Q: What does HSE06 with spin-orbit coupling give for 4H-SnS2?
A: The spin splitting at the conduction edge in HSE06 is 0.000 meV and the linear coefficient of the conduction edge's spin splitting in HSE06 is 0.02 eV Å.